compound  space group  case  method  result
Nb3Se4  P63/m  Br substituting for Se (6-fold site), 1 in 24  DFT-r2SCAN  a 10.15 Å; c 3.480 Å; average distance from the dopant site to its 6 nearest neighbors 2.825 Å; volume change per atom 0.781 %
Ti3AlC2 MAX phase  -  platinum replacing aluminum (PtAl), on 1 of 8 sublattice sites  DFT-r2SCAN  a 3.062 Å; c 18.63 Å; average distance from the dopant site to its 12 nearest neighbors 2.964 Å; volume change per atom -0.456 %
tetragonal SmBi2O4Cl  P4/mmm, no. 123  sulfur replacing chlorine (SCl), on 1 of 4 sublattice sites  DFT-PBEsol  a 3.853 Å; c 8.817 Å; average distance from the dopant site to its 20 nearest neighbors 3.506 Å; volume change per atom -1.999 %
CsClF2  C2/m  Br substituting for Cl, 1 in 8  DFT-r2SCAN  a 8.536 Å; b lattice parameter 4.928 Å; c 5.622 Å; average distance from the dopant site to its 2 nearest neighbors 1.971 Å; volume change per atom 0.639 %
GeTe2  I-42d  -  DFT-PBEsol  a 5.842 Å; c 11.20 Å
RbPS3  Immm  Sn substituting for P, 1 in 8  DFT-r2SCAN  a 6.992 Å; b lattice parameter 8.760 Å; c 9.403 Å; average distance from the dopant site to its 4 nearest neighbors 2.399 Å; volume change per atom 1.650 %
cotunnite HfO2  -  tellurium replacing hafnium (TeHf), on 1 of 8 sublattice sites  DFT-HSE06  a 5.615 Å; b lattice parameter 3.357 Å; c 6.511 Å; average distance from the dopant site to its 9 nearest neighbors 2.351 Å; volume change per atom 3.308 %
rhombohedral YInSe2  R-3m, no. 166  -  DFT-r2SCAN  a 4.138 Å; c 23.16 Å; density 5.248 g cm⁻³; average nearest-neighbour interatomic distance 2.979 Å; mean interatomic distance between yttrium and its 6 nearest neighbouring atoms 2.877 Å
monoclinic SiS2  P21/c, no. 14  bismuth replacing sulfur (BiS) (site 2 of 2), on 1 of 24 sublattice sites  r²SCAN+D3(BJ)  a 6.285 Å; b lattice parameter 7.816 Å; c 5.941 Å; average distance from the dopant site to its 2 nearest neighbors 2.623 Å; volume change per atom 3.493 %
tetragonal Ca2InGaN2  P4mm, no. 99  -  DFT-r2SCAN  a 3.610 Å; c 7.871 Å; density 4.737 g cm⁻³; average nearest-neighbour interatomic distance 2.105 Å; average nearest-neighbor distance for nitrogen atoms 1.961 Å
InGa5As4Sb2  P3m1  -  DFT-r2SCAN  a 4.174 Å; c 20.48 Å
Zr2VS4Te2  -  bismuth replacing tellurium (Bi_Te) (next to 2 V and 1 Zr) in a sheet, on 1 of 6 sublattice sites  DFT-r2SCAN  a 3.601 Å; b lattice parameter 19.33 Å; height difference Δz between the highest and lowest atoms 4.193 Å; average distance from the dopant site to its 3 nearest neighbors 3.156 Å; relative change in area per atom 0.081 %